DFT results

compound & space group & case & method & remark & result \\
\hline
hydroxylated wurtzite ZnO(0001), with 5.6 bridging OH per nm² & - & surface O atom (bonded to H and 3 Zn; level with the surface's top heavy atom; one of 6 alike) & r2SCAN ΔSCF on r2SCAN+rVV10 geometries & the slab has an unscreened polarization field & O 1s CEBE (vs. vacuum, calibrated to one measured line) 534.63 eV; final-state component of the O 1s CLS (referenced to the substrate line) 1.01 eV \\
pristine TiN(100) & - & reaction SiH2I2 → SiH2I* + I* at a full inhibitor layer of aniline (bound by aniline → C6H6N* + ½ H2; 4.5 per nm²), less one molecule per cell,, 1.78 nm² surface unit cell & r2SCAN+rVV10 & an unconfirmed saddle & reacting Si-I distance at the transition state 2.78 Å; reacting I-Ti distance at the transition state 2.97 Å \\
gas-phase reaction Al(CH3)2Cp → Al(cyclo[CCHCHCHCH])(CH3) + CH4 & - & - & PBE0-D3(BJ) & not checked against measurements & 298 K enthalpy of reaction 207.8 kJ/mol; entropy change on reaction at a temperature of 298 K and a pressure of 1 bar 125 J/(mol K) \\
the gas-phase ion-pair formation e⁻ + TaCl2(OH) → TaCl2⁺ + OH⁻ + e⁻ & - & - & CCSD(T)//ωB97X-D3(BJ) & not checked against measurements; a ground state's spin is unsure & thermochemical threshold at 0 K 11.48 eV \\
pristine RuAl(110) & - & C atom (bonded to 3 H and C; one of 2 alike) of intact adsorbed AlMe2(OiPr), adsorbate coverage of 1.00 per nm² & RPBE ΔSCF on r2SCAN+rVV10 geometries & its lab check passed, but had no case like this; at best metastable, as a reacted form is lower & C 1s XPS peak position on a Fermi-referenced binding-energy scale calibrated with one measured line 284.63 eV \\
Ir(C$_{2}$H$_{5}$)(CO)$_{3}$ on Ir(111) & - & - & rev-vdW-DF2 & this method missed its lab check; a ligand is bound by another atom than usual; some starts fell apart, so it may be short-lived & formation energy w.r.t. Ir(s) + CH$_{4}$(g) + H$_{2}$O(g) + H$_{2}$(g) 4.54 eV \\
amorphous InGaZnO$_{4}$ with a low mass density of 5.24 g cm⁻³ & - & O atom (bonded to 1 In, 1 Ga and 1 Zn; 3.97 Å from the defect) at interstitial H (charge -1; as a hydroxyl; nearest metals Ga at 2.3 Å, Zn at 2.6 Å, Ga at 2.7 Å, Ga at 3.0 Å and In at 3.6 Å) & r2SCAN & such values missed their lab check; a learned potential made the glass; metals trap two of the electrons, and in HSE06 such forms are almost never as stable as charge +1 & C_Q(¹⁷O) 5.21 MHz; quadrupole asymmetry parameter η 0.38 \\
polar o-phase (Pca21) ZrO$_{2}$ (111) film with 5 layers of metal ions and vacuum on both sides & - & c as the polar axis, uptake of 4 H$_{2}$O per surface in a 46 Å² cell & one-shot HSE06 on r2SCAN+rVV10 orbitals and geometries & this method missed its lab check; some molecules are loosely bound and turn easily; sensitive to the arrangement of H; the k-mesh can miss a band edge & ionization energy from the bulk VBM at the positive polar surface 5.93 eV; ionization energy (IE) from the bulk VBM at the face with negative polarization charge 9.01 eV \\
gas-phase reaction Te(NEt2)2 + NH3 → Te(NH2)(NEt2) + HNEt2 & - & - & transition-state theory on ωB97M(2)//PBE0-D3(BJ) & not checked against measurements; the barrier from the reactants' complex may be much higher & log10 of the pseudo-first-order rate constant in s⁻¹ at 100 Pa of co-reactant and 200 °C -6.7; log10 of the pseudo-first-order rate constant in s⁻¹ at 100 Pa of co-reactant and 300 °C -5.1; log10 of the pseudo-first-order rate constant in s⁻¹ at 100 Pa of co-reactant and 400 °C -4.0 \\
amorphous Si$_{3}$N$_{4}$ surface with 4.3 NH$_{2}$ nm⁻² and 4.3 NH nm⁻² & - & reaction WF6 → WF5* + F* (opening one of the surface's Si-N bonds), 1.16 nm² surface unit cell & r2SCAN+rVV10 & an unconfirmed saddle; one patch of a glass that a learned potential made; the slab has a lower form & q$_{B}$(reacting Si, TS) from Bader charge analysis 3.20 e; q$_{B}$(reacting N, TS) from Bader charge analysis -1.73 e; q$_{B}$(reacting W, TS) from Bader charge analysis 3.34 e; q$_{B}$(reacting F, TS) from Bader charge analysis -0.83 e \\
Ti-doped tetragonal ZrO$_{2}$ (P42/nmc) with 12.5% of the cation sites substituted & - & relaxed lattice parameters and positions (zero stress), one Zr$_{28}$Ti$_{4}$O$_{64}$ SQS, no configurational averaging & r2SCAN & the same calculation in r2SCAN+rVV10 missed its lab check; the tetragonal cell is distorted, and is tetragonal only on average & mean static k value at fixed strain 52.9; minimum principal value of the static relative permittivity tensor at fixed strain 19.3; ε$_{2}$^S (static, ε$_{1}$^S ≤ ε$_{2}$^S ≤ ε$_{3}$^S, principal values) 68.7; largest principal static dielectric constant at fixed strain 70.6 \\
clean Ru(0001) & - & (1-ethyl-1,4-cyclohexadiene)(ethylbenzene)ruthenium adsorbed on a full inhibitor layer of ethanol (bound by EtOH → C2H5O* + ½ H2; 5.7 per nm²), 1.57 nm² surface unit cell & transition-state theory on rev-vdW-DF2//r2SCAN+rVV10 & not checked against measurements; with estimated vibrations & 150 °C rate constant for desorption as the intact molecule, as log10(k/s⁻¹) 12.5 \\
cristobalite-like GeSe2 & I-42d & interstitial Mg & DD-RSH-CAM & - & nearest-neighbour Mg–Se distance, charge state +2 2.59 Å; nearest-neighbour Mg–Se distance, charge state 0 2.53 Å \\
(001)-oriented polar orthorhombic Hf$_{0.5}$Zr$_{0.5}$O$_{2}$ (space group Pca2_1) between short-circuited (110)-oriented tungsten electrodes & - & 8 cation planes thick, ordered alloy, bcc W strained to fit the film, abrupt single-domain model, polarization counted from cubic fluorite, with Ta in place of all the outermost cations and 1/2 O added for each outermost cation at its top interface, polarized toward the top interface & TASK on r2SCAN+rVV10 geometries & the same calculation in HSE06 missed its lab check & n-type SBH (polarization away from the interface) 1.86 eV; E$_{C}$ − E$_{F}$ at the interface that the polarisation points towards 1.52 eV; hole Schottky barrier height with polarization pointing away from the interface 3.48 eV; E$_{F}$ − E$_{V}$ at the interface that the polarisation points towards 3.82 eV \\
organosilicate glass (SiCOH) with 25% of its bridges as Si-CH$_{2}$-Si (Si$_{32}$C$_{16}$O$_{48}$H$_{32}$ model) & - & reaction Si-C + HCl → Si-Cl + H-C of one molecule with one Si-C bond, for a single bond of 1.85 Å chosen as representative, the attacked Si having 2 O and 2 C nearest neighbours and the leaving C having 2 H and 2 Si at 110°, 110° and 111° to the bond, molecule adjacent prior to reaction & r2SCAN+rVV10 & the glass is a bond-switching model & r(Si_attacked–C_leaving) 1.85 Å; Si···Cl separation of the attacked centre and the guest molecule's Cl 4.46 Å; distance between the attacking molecule's chlorine and the transferring hydrogen 1.29 Å; C···H distance (leaving atom to transferred atom) 3.81 Å \\
a-SiO$_{2}$ (4.1 OH/nm²) & - & band of the O-H stretch of weakly hydrogen-bonded OH bonded to Si (the higher in wavenumber of 2 such; one mode per cell) at the reacting site before the step O-H* + O-MoCl4* → (O)2MoCl3* + HCl (earlier: MoCl5 binds at O-H and loses Cl as HCl), 1.5 nm² supercell & rev-vdW-DF2 & one small patch, and a learned potential made the glass & mean bond length ⟨r⟩ of the stretching bonds 0.975 Å \\
NiSi(010) without adsorbates, in the Pnma convention that takes b as the shortest axis & - & reaction SiMe3(NMe2) → C5H14NSi* + H* (by C-H scission; SiMe3(NMe2) = (dimethylamino)trimethylsilane), surface cell area 1.13 nm², p = 10 Pa & transition-state theory on r2SCAN+rVV10 & this method missed its lab check on sticking probabilities; assumes that the H is carried off; the slab has a lower form; with estimated vibrations & log10 of the net turnover frequency in s⁻¹ at 150 °C, neglecting competing reactions 1.5; log10 of the net turnover frequency in s⁻¹ at 250 °C, neglecting competing reactions 2.6; log10 of the net turnover frequency in s⁻¹ at 350 °C, neglecting competing reactions 1.8; log10 of the net turnover frequency in s⁻¹ at 450 °C, neglecting competing reactions 1.3 \\
the gas-phase dissociative electron attachment e⁻ + GeMe2(iPr) → GeMe2 + iPr⁻ & - & - & B2GP-PLYP-D3(BJ)//ωB97X-D3(BJ) & not checked against measurements; a structure keeps a stray imaginary mode & thermochemical threshold at 0 K 2.15 eV \\
ordered Hf$_{0.5}$Zr$_{0.5}$O$_{2}$ & P2$_{1}$ & C incorporated on the Hf sublattice (CHf), ordered alloy & DD-RSH-CAM & - & transition level (0/2−) above E$_{v}$ 5.06 eV; transition level (0/2−) below E$_{c}$ 1.68 eV \\
B substituted at the Ru position in non-crystalline Ru$_{50}$Ta$_{50}$ & - & avg. over sites & r2SCAN & not checked against measurements; a learned potential made the glass; some hops differ from the host atom's; only 2 sites gave a value; sites were chosen for an easy hop of the host's atom & solute–vacancy binding energy for an adjacent Ru vacancy (positive = attraction) 0.14 eV \\
an interstitial O2 molecule in amorphous In-Ga-Zn oxide (In:Ga:Zn = 2:3:1) & - & charge -2, as a peroxide ion, with O bonded to In at 2.09 Å, In at 2.44 Å, In at 2.47 Å, and O bonded to Ga at 1.87 Å, Ga at 2.15 Å & r2SCAN & a learned potential made the glass & distance between the two bonded oxygen atoms 1.470 Å; highest defect-mode frequency in the harmonic, fixed-host approximation 883 cm-1; average Bader charge of those O atoms -0.70 e \\
gaseous MnO3Cl⁺ & - & doublet, rearranged, cation of: chlorotrioxomanganese & ωB97X-D3(BJ) & - & ZPE correction 0.299 eV; minimum harmonic frequency ω$_{min}$ 63 cm-1; largest harmonic wavenumber 1364 cm-1 \\
Zr-for-Al substitution at the (21$\bar{3}$0) 180° domain wall of wurtzite-structure AlN & - & array of kinks spaced 2.5 cells apart on an IDB*, wall moves as the kinks move, defect of charge +1, wall area 82 Å²/defect & PBEsol on r2SCAN+rVV10 geometries & not checked against measurements & activation energy for motion of an equal area of pristine domain wall 0.940 eV \\
SiHMe3 adsorbed on hydroxylated hexagonal La2O3(0001), with 10.0 OH per nm² & - & molecularly adsorbed at 0.83 per nm² & r2SCAN+rVV10 & one of several forms of this termination; the surface is metastable, as it has a lower form & length of the shortest adsorbate-to-surface H-La bond 2.98 Å \\
gaseous Si2H3⁻ & - & singlet, anion of: disilenyl radical & ωB97X-D3(BJ) & - & ZPE correction 0.608 eV; minimum harmonic frequency ω$_{min}$ 354 cm-1; largest harmonic wavenumber 2130 cm-1 \\
H-terminated Si(111) (one H per top-layer Si atom) & - & surface Si atom (bonded to 2 Si, and to 2 F of the adsorbate; 0.6 Å above the adsorbate-free surface's top heavy atom) beside reacted F2 (split into 2 × F (on Si)), adsorbate coverage of 0.87 per nm² & r2SCAN on r2SCAN+rVV10 geometries & other products may be lower & initial-state Bader charge of Si (no core hole) 1.54 e; q$_{Bader}$(Si) with the core hole (hole charge included) 0.90 e \\
Σ3 (110)/(114)[1$\bar{1}$0] ATGB in CsCl-type NiAl & - & - & r2SCAN & - & shortest Al-Al contact 2.60 Å; nearest-neighbour Al–Ni spacing (minimum) 2.34 Å; shortest Ni-Ni contact 2.39 Å \\
amorphous oxide of In and Zn in the atomic ratio 5:1 & - & Zn atom (neighbours O at 1.94, 1.98 and 2.05 Å; H at 1.73 Å; nearest metal Zn at 3.07 Å; 1.73 Å from the defect) at an O vacancy holding two H (charge +2; as one H on metal and a hydroxyl; the missing O was bonded to 4 In and 1 Zn; nearest metals Zn at 2.0 Å, In at 2.3 Å, In at 2.6 Å, In at 2.7 Å and In at 2.8 Å) & HSE06 on r2SCAN geometries & such values missed their lab check; a learned potential made the glass & QCC C_Q for Zn-67 22.3 MHz; quadrupole asymmetry parameter η 0.29 \\
bare Mo(110) & - & MoO2Cl2 adsorbed on a full inhibitor layer of butylamine (bound by BuNH2 → C4H10N* + ½ H2; 5.9 per nm²), less one molecule per cell,, 1.54 nm² cell & transition-state theory on rev-vdW-DF2//r2SCAN+rVV10 & not checked against measurements; it binds more strongly between the inhibitors; the adsorbed precursor is ionized, so this holds only at about one per cell; with estimated vibrations & activation energy for molecular desorption from the Arrhenius equation at 400 °C 0.67 eV; 250 °C rate constant for desorption as the intact molecule, as log10(k/s⁻¹) 9.9; 400 °C rate constant for desorption as the intact molecule, as log10(k/s⁻¹) 11.4; 550 °C rate constant for desorption as the intact molecule, as log10(k/s⁻¹) 12.3 \\
CH2CHCCH adsorbed on Si-terminated hexagonal MoSi2(10-11) & - & - & RPBE//rev-vdW-DF2 & the same calculation in rev-vdW-DF2 missed its lab check & adsorption energy, with more negative values meaning stronger binding -2.42 eV; formation energy referenced to gas-phase CH$_{4}$ and H$_{2}$ 4.70 eV \\
single adsorbed ruthenium atom on (0001)-oriented titanium strained 1.5% in biaxial tension & - & - & transition-state theory on r2SCAN+rVV10 with PBEsol's prefactor & not checked against measurements & adatom hop rate per path along the easy diffusion direction at 25 °C 1.3e+09 s⁻¹; adatom hop rate per path along the easy diffusion direction at 100 °C 6e+09 s⁻¹; adatom hop rate per path along the easy diffusion direction at 250 °C 3.3e+10 s⁻¹; adatom hop rate per path along the easy diffusion direction at 400 °C 8.7e+10 s⁻¹ \\
isolated system of one neutral helium atom and one neutral arsenic atom & - & lowest state identified, atoms colliding head-on, vs. initial relative kinetic energy & scalar-relativistic MP2 & not checked against measurements & closest-approach distance at 1 eV 2.010 Å; closest-approach distance at 3 eV 1.522 Å; closest-approach distance at 10 eV 1.075 Å; closest-approach distance at 30 eV 0.829 Å; closest-approach distance at 100 eV 0.590 Å; closest-approach distance at 300 eV 0.3883 Å \\